- Pd-Pt compound Pd<sub>3</sub>Pt [#139]: r²SCAN with spin–orbit coupling Pt orbital magnetic moment (spin quantization axis along c) 0.183 μB, orbital magnetic moment of platinum with spins along [110] 0.238 μB